Computed values

Within r2SCAN, CeRh4B4 (P42/nmc) is found to have a maximum magnetic moment on an individual atom of 0.58 μ_B, a Js of 0.00 T, an absolute value of the spin polarization at EF of 0.00 % and an energy by which FM order is favored over the best competing order of -14 meV per magnetic atom.
Within r2SCAN, CoPd2 (Immm) is found to have a maximum magnetic moment on an individual atom of 2.28 μ_B, a Js of 0.77 T, an absolute value of the spin polarization at EF of 59 % and an energy by which FM order is favored over the best competing order of 70 meV per magnetic atom.
Zr2Mn3Os intermetallic (P6_3/mmc) was studied in r2SCAN, where its maximum magnetic moment on an individual atom equals 3.02 μ_B, its Js equals 0.00 T, its absolute value of the spin polarization at EF equals 0.00 % and its energy by which FM order is favored over the best competing order equals -112 meV per magnetic atom.
Within r²SCAN+U, Ba16ZnSc7Mo8O48 (Fmmm) (remark: the magnetic order is undecided) is found to have a maximum magnetic moment on an individual atom of 0.52 μ_B and a Js of 0.03 T.
Within r2SCAN, CoMoC2O4N2H8 (P2_1/c) (remark: the magnetic order is undecided) is found to have a maximum magnetic moment on an individual atom of 2.54 μ_B, a Js of 0.20 T and an energy by which FM order is favored over the best competing order of -1 meV per magnetic atom.
Within r²SCANh, La8YCu7O24 (Pm-3m) is found to have a maximum magnetic moment on an individual atom of 0.95 μ_B and a Js of 0.05 T.
Within r²SCAN0, BaRhHf7O16 (barium rhodium hafnium oxide) (P1) (remark: the magnetic order is undecided) is found to have a maximum magnetic moment on an individual atom of 0.67 μ_B and a Js of 0.04 T.
Within r2SCAN, Mn6Ni16Si7 (manganese nickel silicide) (Fm-3m) is found to have a maximum magnetic moment on an individual atom of 3.91 μ_B, a Js of 0.00 T, an absolute value of the spin polarization at EF of 0.00 % and an energy by which FM order is favored over the best competing order of -36 meV per magnetic atom.